DFT results

The (0001) surface plane of PdRh₂ [#164] (13.2 Å film) was studied in r2SCAN+SOC, where its surface energy equals 2.5 J/m².
The (101̄0) surface plane of MoSiTa [#189] (17.9 Å film) was studied in DFT-HSE06 (remark: doubtful: it includes the strain energy of another functional's geometry), where its surface energy equals 3.0 J/m².
Within DFT-HSE06, Mn substituting for Rh in RuRhCo [P3m1] (1 in 9) is found to have a largest spin moment on one atom of 3.926 μB.
Within r2SCAN+SOC, the (0 0 1) surface plane of Au₂Sn [#139] (12.7 Å film) is found to have a work function of 4.6 eV.
Bi substituting for Se in MgCd2S2Se [Imm2] (1 in 5) was studied in TM, where its net spin moment of the cell equals 1 μB and its largest spin moment on one atom equals 0.295 μB.
Substitutional Br on the Cl site (BrCl) in a sheet of lithium hexachlorohafnate (Li₂HfCl₆) (1 in 24) was studied in DFT-HSE06, where its ionization potential equals 8.8 eV.
Within DFT-PBEsol, Pt3Li [R-3m] is found to have a density of states within about 0.4 eV of the Fermi level of 0.586 states/eV per atom.
The (0 0 1) surface plane of AsBaF [#63] (10.8 Å film) was studied in optPBE-vdW, where its density of states within about 0.2 eV of the Fermi level equals 0.174 states/eV per atom.
ZnCd5Se3S3 [Pm] was studied in HLE17, where its mean electron mass equals 0.18 electron masses.
ISY [#59] was studied in rVV10, where its volume equals 34 Å³ per atom.
The (0 0 1) surface plane of RbSb [#19] (12.7 Å film) was studied in SevenNet-l3i5 (machine-learned potential), where its surface energy equals 0.1 J/m².
The (0 1 0) surface plane of CeS₆Y₃ [#11] (3.9 Å film) was studied in PBEsol+SOC, where its density of states within about 0.2 eV of the Fermi level equals 0.824 states/eV per atom, its largest spin moment on one atom equals 0.846 μB and its largest orbital moment on one atom, in size equals 0.841 μB.
ordered Ga₀.₄Al₀.₆As₀.₂Sb₀.₈ [#8] was studied in r2SCAN+D3(BJ)-ATM, where its energy of formation equals -0.3 eV per atom.
Within DFT-HSE06, a 2D sheet of Br₆CdMn₂ [#12] (1 layer) is found to have a net moment of 1.1 μB per atom.
Substitutional Li on the Ga site (LiGa) in Co₅FeGa₂ [#139] (1 in 8) was studied in PBEsol+DMFT, where its largest lasting moment of a d shell in the paramagnet equals 2.504 μB and its largest instantaneous moment of a d shell equals 2.741 μB.
Within DFT-r2SCAN, the (112̄0) surface plane of MoTa₃W₂ [#156] (6.8 Å film) is found to have a work function of 4.8 eV.